Simulation summary

Calculations on the band of the Si-O stretch of OH bonded to Si (mixed with the bend of OH bonded to Si; motion of the slab's own bonds; 2 modes per cell) at the reacting site after the step O-Mo(NMe2)3* → O-MoH(NMe2)2* + MeN=CH2 (earlier: Mo(NMe2)4 binds at O-H and loses NMe2 as HNMe2) on α-cristobalite SiO2(101) with 4.9 single silanols per nm² (1.6 nm² cell) with DFT-PBEsol (remark: not checked against measurements; the product may have lower forms) yield an infrared intensity per cell for polarization perpendicular to the surface of 76 km/mol.